DFT results

monoclinic wolframite-type CuWO₄ (010), t_film = 11.0 Å | HSEsol (remark: not the ground state) | magnetic moment per atom 0.17 μB/atom
zircon-type ScVO₄ [I4₁/amd, no. 141], Se_V, 1 out of 6 | PBEsol (remark: doubtful: the k-mesh, or the interpolation on it, may be too coarse) | net μ_spin per cell 0.111 μB | highest spin magnetic moment among all atomic sites 0.017 μB